When BiAmO2Cl2 in P4mm is calculated with r2SCAN, the electron DOS mass mde is 2.6 m_e, the conduction-band effective DOS at 300 K is 1e+20 per cm³, the energy difference from the first conduction band to the next with the same spin is 1.63 eV, the exchange splitting between the conduction band minima of the two spin channels is 1.66 eV, the mh is 9.2 m_e and the density of states effective mass of holes is 16 m_e.